Simulation summary

With r2SCAN, we obtain for Ti₃AuAl₂ (Cmmm) an elastic constant C44 of 103 GPa, an elastic constant C55 of 102 GPa and an elastic constant C66 of 98.7 GPa.
With r2SCAN, we obtain for IrPTe (Pbca) an elastic constant C44 of 73.6 GPa, an elastic constant C55 of 89.4 GPa and an elastic constant C66 of 99.2 GPa.
Calculations on Pr₅Ni₆In₁₁ (Cmmm) with r2SCAN yield an elastic constant C11 of 134 GPa, an elastic constant C12 of 52.6 GPa, an elastic constant C13 of 57.8 GPa, an elastic constant C22 of 137 GPa, an elastic constant C23 of 57.7 GPa and an elastic constant C33 of 143 GPa.
Calculations on PdPt₂B (Cmcm) with r2SCAN yield an elastic constant C11 of 258 GPa, an elastic constant C12 of 231 GPa, an elastic constant C13 of 164 GPa, an elastic constant C22 of 257 GPa, an elastic constant C23 of 161 GPa and an elastic constant C33 of 457 GPa.
With r2SCAN, we obtain for Cu₇Ag (C2/m) an elastic constant C44 of 34.8 GPa, an elastic constant C55 of 71.4 GPa, an elastic constant C66 of 80.4 GPa, an elastic constant C15 of -29.6 GPa, an elastic constant C25 of 10.2 GPa and an elastic constant C35 of 19.1 GPa.
Calculations on Y₂W₂O₉ (P2₁/c) with r2SCAN yield an elastic constant C11 of 271 GPa, an elastic constant C12 of 103 GPa, an elastic constant C13 of 97.9 GPa, an elastic constant C22 of 222 GPa, an elastic constant C23 of 68.5 GPa and an elastic constant C33 of 226 GPa.
With r2SCAN, we obtain for SrBAsO5 (P3121) an elastic constant C11 of 156 GPa, an elastic constant C12 of 62.2 GPa, an elastic constant C13 of 39.7 GPa, an elastic constant C33 of 241 GPa, an elastic constant C44 of 46.2 GPa and an elastic constant C14 of -5.3 GPa.
Calculations on K₈PuO₆ (R3̄) with r²SCAN+rVV10 yield an elastic constant C11 of 50.7 GPa, an elastic constant C12 of 17.5 GPa, an elastic constant C13 of 4.3 GPa, an elastic constant C33 of 27.3 GPa, an elastic constant C44 of 0.7 GPa and an elastic constant C14 of 0.1 GPa.
With r²SCAN+rVV10, we obtain for La₄N₂Te₂Se (C2/m) an elastic constant C11 of 94.5 GPa, an elastic constant C12 of 29.8 GPa, an elastic constant C13 of 24.7 GPa, an elastic constant C22 of 104 GPa, an elastic constant C23 of 35.4 GPa and an elastic constant C33 of 97.5 GPa.
With r2SCAN, we obtain for Hf₆InN (R3̄) an elastic constant C11 of 212 GPa, an elastic constant C12 of 88.1 GPa, an elastic constant C13 of 84.3 GPa, an elastic constant C33 of 245 GPa, an elastic constant C44 of 59.9 GPa and an elastic constant C14 of 9.6 GPa.
With r2SCAN, we obtain for Sc₅GeTe₄ (I4/m) an elastic constant C16 of 8.3 GPa.
With r2SCAN, we obtain for LaFeSi2 (P21/m) an elastic constant C46 of 0.1 GPa.
Calculations on NaH₂AsO₄·H₂O (P2₁/m) with r²SCAN+rVV10 yield an elastic constant C46 of 0.6 GPa.
Calculations on Ca₄Mg₃Ir₂ (C2/m) with r2SCAN yield an elastic constant C11 of 64.1 GPa, an elastic constant C12 of 31.1 GPa, an elastic constant C13 of 15.5 GPa, an elastic constant C22 of 76.8 GPa, an elastic constant C23 of 25.7 GPa and an elastic constant C33 of 50.2 GPa.
With r2SCAN, we obtain for MgCu2-type SrAl₂ (Fd3̄m) an elastic constant C11 of 105 GPa, an elastic constant C12 of 25.0 GPa and an elastic constant C44 of 40.7 GPa.
Calculations on Hf₂ZrO (Cc) with r2SCAN yield an elastic constant C46 of -15.8 GPa.